Compound & Space group & Case & Theory & Remark & log10 of the equilibrium concentration of dissolved Cl in atoms per host atom at 100 °C & log10 of the equilibrium concentration of dissolved Cl in atoms per host atom at 400 °C & log10 of the equilibrium concentration of dissolved Cl in atoms per host atom at 800 °C \\
\hline
V & Im-3m & interstitial Cl, under 1 bar each of HCl and H2, if no compound forms & RPBE on rescaled r2SCAN geometries & not checked against measurements; run without spin, though r2SCAN would give the crystal moments & -37.1 & -22.8 & -16.1 \\